rev-vdW-DF2 run on solid Os(C11H16)(acac)2 (C11H16 has SMILES CC1=CCC2CC1CC=C2C), molecular crystal, space group C2/c, Z = 4 in the primitive cell, hypothetical structure based on the Ru analogue finished: d_avg(Os–O) = 2.082 Å, d_avg(Os–C) = 2.183 Å, closest intermolecular C···H contact = 2.71 Å, shortest intermolecular hydrogen–hydrogen contact distance = 2.14 Å, shortest intermolecular carbon–carbon contact distance = 3.46 Å